Simulation summary

bare Cu(111) surface relative to amorphous SiO2 with 4.1 OH nm⁻², initial uptake of HfCl4 after the inhibitor 1-hexyne (100 Pa; a layer with a one-molecule gap in each cell wherever it stays), precursor at 10 Pa by transition-state theory on rev-vdW-DF2//r²SCAN+rVV10 (no better than guessing on published processes) (remark: this method missed its lab check on sticking probabilities; first steps on ideal surfaces, not a film's selectivity; one patch of a glass that a learned potential made; the limits are for a further step that takes 1 s or no time; the slab has a lower form; this approach missed its lab check on selectivity; uptake on Cu(111) may be too low) => lower limit of log10 of the uptake-rate ratio Cu(111)/SiO2 at 150 °C -8.7, upper bound for the uptake rate on Cu(111) relative to that on SiO2, as log10, at 150 °C 0.1